GGA-PBEsol run on OH-terminated α-cristobalite SiO2(101) with 4.9 single Si-OH groups per nm², band of the torsion of OH bonded to Si (one mode per cell) at the reacting site after the step Ge-O-H* + Hf(NMe2)4 → Ge-O-Hf(NMe2)3* + HNMe2 (earlier: GeCl4 binds at O-H and loses Cl as HCl, then H2O replaces the grafted group's Cl with OH, releasing HCl (three times)), 1.6 nm² supercell (remark: such values missed their lab check in r2SCAN+rVV10; the product may have lower forms) finished: harmonic wavenumber = 903 cm^-1
PBEsol at r²SCAN's lattice run on rhombohedral lanthanum aluminate [R-3c], H–Mg complex (H_i–Mg_Al), charge 0, C1 symmetry, local vibrational mode: the 2nd highest of 4, a bend or wag of H across its bond to O (remark: may depend on the cell's size and k-points) finished: harmonic wavenumber = 1312 cm^-1
rev-vdW-DF2 run on otherwise hydrogen-terminated Si(110) surface, band of the Si-H stretch of SiH3 bonded to Si (the lower in wavenumber of 2 such; 2 modes per cell) at the reacting site after the step SiH3CH3(g) → SiH3* + CH3* (at two bonded surface atoms (bare Si and bare Si)), 1.3 nm² supercell (remark: the product may have lower forms) finished: intensity-weighted mean harmonic frequency = 2130 cm^-1
r²SCAN+rVV10 run on bare Ru(0001), band of the antisymmetric stretch of H bonded to Ru and Si (mixed with the bend of SiH bonded to three Ru; symmetric stretch of H bonded to Ru and Si; one mode per cell) at the reacting site before the step SiH3* → SiH2* + H* (earlier: SiH4 dissociates at its bond to H), 1.0 nm² cell (remark: such values missed their lab check in r2SCAN+rVV10; other bonds also changed, which the equation doesn't show) finished: harmonic wavenumber = 712 cm^-1, harmonic band position after H → D exchange = 522 cm^-1
PBEsol at r²SCAN's lattice run on 4H-SiC [P63mc], Ti on Si's site next to interstitial C, 4H polytype, charge -1, Cs symmetry, local vibrational mode: the highest of 3, an asymmetric C-C-Si stretch finished: harmonic wavenumber = 1445 cm^-1
rev-vdW-DF2 run on Ir(111), with a quarter layer of O in fcc hollows (2×2), band of the rock of CH2 bonded to two C (mixed with the twist of CH2 bonded to C and Ir; bend of CH bonded to two C and Ru; the higher in wavenumber of 2 such; one mode per cell) at the reacting site after the step Ru(EtCp)2 → C14H17Ru* + H* (Ru(EtCp)2 dissociates at a C-H bond of an ethyl's CH3), 1.0 nm² cell (remark: such values missed their lab check in r2SCAN+rVV10; the product may have lower forms) finished: harmonic wavenumber = 834 cm^-1
rev-vdW-DF2 run on amorphous InGaZnO4 slab bearing 6.9 OH per square nanometer of surface, band of the bend of OH bonded to Ga and In (mixed with the bend of OH bonded to two Zn; the lower in wavenumber of 2 such; one mode per cell) at the reacting site before the step O-H* + HfCl4 → O-HfCl3* + HCl, 1.2 nm² supercell (remark: such values missed their lab check in r2SCAN+rVV10; one small patch, and a learned potential made the glass) finished: harmonic wavenumber = 797 cm^-1
HSE06 at r²SCAN's lattice run on wurtzite ZnO [P63mc], Ag on Zn's site next to S on O's site, charge 0, nearly C3v symmetry, local vibrational mode: the 3rd highest of 3, in a phonon gap (remark: its lab check passed, but had no case like this) finished: harmonic wavenumber = 344 cm^-1